gas-phase reaction SnCl4(NMe3) → SnCl4 + NMe3 by ωB97M(2)//PBE0-D3(BJ) (remark: not checked against measurements) => BDE_298 78.6 kJ/mol
gas-phase reaction GaF3(NH3) → GaF3 + NH3 by ωB97M-V//PBE0-D3(BJ) (remark: this method missed its lab check) => BDE_298 150.7 kJ/mol, ΔG (298 K, 1 bar) 111 kJ/mol, ΔG (500 K, 1 bar) 83 kJ/mol, ΔG (700 K, 1 bar) 56 kJ/mol
gas-phase reaction AsH2(NiPr2) → AsH2 + NiPr2 by PBE0-D3(BJ) (remark: not checked against measurements) => BDE_298 204.9 kJ/mol, reaction entropy ΔSr (298 K, 1 bar) 179 J/(mol K)
gas-phase reaction SbCl2(NCO) → SbCl2 + NCO by ωB97M(2)//PBE0-D3(BJ) (remark: not checked against measurements) => BDE_298 333.2 kJ/mol
gas-phase reaction NbF4(NH2) → NbF4 + NH2 by r2SCAN-D4//PBE0-D3(BJ) (remark: not checked against measurements) => BDE_298 347.0 kJ/mol
gas-phase reaction CuCl(C2Me2) → CuCl + butyne, C2Me2: 2-butyne, butyne: 2-butyne by PBE0-D3(BJ) (remark: this method missed its lab check) => BDE_298 173.0 kJ/mol, reaction entropy ΔSr (298 K, 1 bar) 139 J/(mol K)
gas-phase reaction CH2Br2 → CH2Br + Br by ωB97M-V//PBE0-D3(BJ) => BDE_298 264.1 kJ/mol, ΔG (298 K, 1 bar) 222 kJ/mol, ΔG (500 K, 1 bar) 192 kJ/mol, ΔG (700 K, 1 bar) 163 kJ/mol
gas-phase reaction CH2Cl2 → CH2Cl + Cl by ωB97M-V//PBE0-D3(BJ) => BDE_298 331.8 kJ/mol, ΔG (298 K, 1 bar) 290 kJ/mol, ΔG (500 K, 1 bar) 260 kJ/mol, ΔG (700 K, 1 bar) 230 kJ/mol
the gas-phase reaction Al(SMe)3 → Al(SMe)2 + SMe by r2SCAN-D4//PBE0-D3(BJ) (remark: not checked against measurements) => BDE_298 350.7 kJ/mol
gas-phase reaction Zr(MeCp)2Me(OMe) → Zr(MeCp)2Me + OMe by r2SCAN-D4//PBE0-D3(BJ) (remark: not checked against measurements) => BDE_298 406.7 kJ/mol
gas-phase reaction BMe2Br → BMeBr + Me by CCSD(T)//PBE0-D3(BJ) (remark: not checked against measurements) => BDE_298 433.4 kJ/mol
gas-phase reaction VO(OiPr)3 → VO(OiPr)2 + OiPr by CCSD(T)//PBE0-D3(BJ) (remark: not checked against measurements) => BDE_298 385.6 kJ/mol
gas-phase reaction HfCl3(NHEt) → HfCl3 + NHEt by PBE0-D3(BJ) (remark: not checked against measurements) => BDE_298 411.6 kJ/mol, reaction entropy ΔSr (298 K, 1 bar) 167 J/(mol K)
the gas-phase reaction MoCl5(CO) → MoCl5 + CO by PBE0-D3(BJ) (remark: this method missed its lab check) => BDE_298 36.0 kJ/mol, reaction entropy ΔSr (298 K, 1 bar) 147 J/(mol K)
the gas-phase reaction GaH2(OMe) → GaH(OMe) + H by CCSD(T)//PBE0-D3(BJ) (remark: not checked against measurements) => BDE_298 338.4 kJ/mol
gas-phase reaction Sc(NiPr2)3 → Sc(NiPr2)2 + NiPr2 by PBE0-D3(BJ) (remark: not checked against measurements) => BDE_298 363.0 kJ/mol, reaction entropy ΔSr (298 K, 1 bar) 233 J/(mol K)
gas-phase reaction TiCl3(StBu) → TiCl3 + StBu by CCSD(T)//PBE0-D3(BJ) (remark: not checked against measurements) => BDE_298 276.4 kJ/mol
gas-phase reaction ReBr → Re + Br by CCSD(T)//PBE0-D3(BJ) (remark: a ground state's spin is unsure) => BDE_298 229.6 kJ/mol
gas-phase reaction CuCl(N2) → CuCl + N2 by CCSD(T)//PBE0-D3(BJ) => BDE_298 116.8 kJ/mol
gas-phase reaction AlH2(NEtMe) → AlH2 + NEtMe by ωB97M-V//PBE0-D3(BJ) (remark: not checked against measurements) => BDE_298 401.5 kJ/mol, ΔG (298 K, 1 bar) 350 kJ/mol, ΔG (500 K, 1 bar) 315 kJ/mol, ΔG (700 K, 1 bar) 282 kJ/mol
the gas-phase reaction Ga(EtCp)3 → Ga(EtCp)2 + EtCp by PBE0-D3(BJ) (remark: not checked against measurements) => BDE_298 249.1 kJ/mol, reaction entropy ΔSr (298 K, 1 bar) 224 J/(mol K)
gas-phase reaction LaCp2(NiPr2) → LaCp2 + NiPr2 by CCSD(T)//PBE0-D3(BJ) (remark: not checked against measurements; a large T1 diagnostic) => BDE_298 360.4 kJ/mol
gas-phase reaction TiCpCl3 → TiCl3 + Cp by ωB97M-V//PBE0-D3(BJ) (remark: not checked against measurements; unsure, as CCSD(T) disagrees) => BDE_298 289.5 kJ/mol, ΔG (298 K, 1 bar) 224 kJ/mol, ΔG (500 K, 1 bar) 180 kJ/mol, ΔG (700 K, 1 bar) 138 kJ/mol
the gas-phase reaction MoCp(CO)2(NO) → MoCp(CO)(NO) + CO by CCSD(T)//PBE0-D3(BJ) (remark: a ground state's spin is unsure) => BDE_298 205.2 kJ/mol
gas-phase reaction GeCl3(SMe) → GeCl3 + SMe by ωB97M-V//PBE0-D3(BJ) (remark: not checked against measurements) => BDE_298 292.4 kJ/mol, ΔG (298 K, 1 bar) 242 kJ/mol, ΔG (500 K, 1 bar) 207 kJ/mol, ΔG (700 K, 1 bar) 172 kJ/mol
the gas-phase reaction Ir(guan)3 → Ir(guan)2 + guan, guan: N,N'-diisopropyl-2-dimethylamidoguanidinato by ωB97M-V//PBE0-D3(BJ) (remark: not checked against measurements) => BDE_298 298.0 kJ/mol, ΔG (298 K, 1 bar) 214 kJ/mol, ΔG (500 K, 1 bar) 159 kJ/mol, ΔG (700 K, 1 bar) 104 kJ/mol
gas-phase reaction WO2(OEt)2 → WO2(OEt) + OEt by PBE0-D3(BJ) (remark: not checked against measurements) => BDE_298 429.9 kJ/mol, reaction entropy ΔSr (298 K, 1 bar) 190 J/(mol K)
gas-phase reaction TiCl3(NEtMe) → TiCl2(NEtMe) + Cl by ωB97M(2)//PBE0-D3(BJ) => BDE_298 411.3 kJ/mol
gas-phase reaction Ti(NMe2)3(NC4H8) → Ti(NMe2)3 + NC4H8, NC4H8: pyrrolidino by r2SCAN-D4//PBE0-D3(BJ) (remark: not checked against measurements) => BDE_298 317.0 kJ/mol
gas-phase reaction SeMe(vinyl) → SeMe + vinyl by r2SCAN-D4//PBE0-D3(BJ) (remark: not checked against measurements) => BDE_298 293.8 kJ/mol
gas-phase reaction Ni(guan)2 → Ni(guan) + guan, guan: N,N'-diisopropyl-2-dimethylamidoguanidinato by ωB97M(2)//PBE0-D3(BJ) (remark: not checked against measurements; a ground state's spin is unsure) => BDE_298 386.6 kJ/mol
gas-phase reaction AlH3(PH3) → AlH3 + PH3 by CCSD(T)//PBE0-D3(BJ) => BDE_298 55.3 kJ/mol